First-principles data

* YB in Cmcm, (100) surface, 3.5 Å film: HSE06 vacuum work function 2.7 eV
* trigonal MoZnInF₆ in P312, neutral Cu at an interstitial site (Cuᵢ), 27 atoms per supercell, pure elements as reference: OFR2 (remark: doubtful: it includes the strain energy of another functional's geometry) ΔE_f 2.9 eV
* tetragonal Ti₄Nb₄Rh in I4/mmm, Ta replacing Nb (Ta_Nb), substitution level 1/12: r2SCAN average DOS within approximately ±0.4 eV of the Fermi level 1.285 states/eV per atom
* tetragonal CaIn₂Ir₄Ge₄(100) surface in I4̄2m, 10.3 Å slab: vdW-DF3-opt1 (remark: doubtful: it includes the strain energy of another functional's geometry) specific surface energy 2.0 J m⁻²
* tetragonal MgLaSn₂ in I4̄2m: r2SCAN lattice parameter a 8.369 Å, unit-cell parameter c 12.55 Å
* monoclinic HfTaS₂Se₂ in P2/m, 2D form, 2-layer stack: LDA average DOS within approximately ±0.2 eV of the Fermi level 0.370 states/eV per atom
* hexagonal Ba₃Ga₂Al₃ in P6₃/mmc, In replacing Ga (In_Ga), substitution level 1/8: TM average DOS within approximately ±0.4 eV of the Fermi level 0.472 states/eV per atom
* ScAlO3, (010) film, about 8 Å thick (on the ordered crystal's own axes): LDA CBM depth below vacuum 2.0 eV
* monoclinic ZnCd₅Se₃TeS₂ in Pm: Stillinger-Weber (force field) mean atomic volume 27 A^3/atom
* monoclinic ordered Mg₀.₅Cd₀.₂₅Zn₀.₂₅S₀.₇₅Te₀.₂₅ in Pm: HLE17 conduction-band effective mass 0.28 m₀
* triclinic Cs₂Hg₃Sn₂S₈ in P1̄: r2SCAN compression modulus 16 GPa
* monoclinic SrClBr in Pm, neutral vacancy on the Cl sublattice (V_Cl) (4-fold site), 24-atom supercell: PBEsol net magnetic moment of the simulation cell (spin only) 1 μB, maximum site-projected spin moment 0.027 μB
* orthorhombic SrPtH₄(001) surface in Immm, 10.5 Å slab: PBEsol specific surface energy 0.3 J m⁻²
* orthorhombic LaAsS in Pnma: HSE06 calculated bandgap 0.0 eV
* rhombohedral ordered In₀.₄Ga₀.₆P₀.₂Sb₀.₈(112̄0) surface in R3m, 4.3 Å slab: HSE12s+SOC calculated smallest valence-to-conduction band gap at the same k-point 1.850 eV
* rhombohedral RuI₃ in R3̄, 2D form, 2-layer stack: r2SCAN+rVV10+SOC calculated bandgap 0.0 eV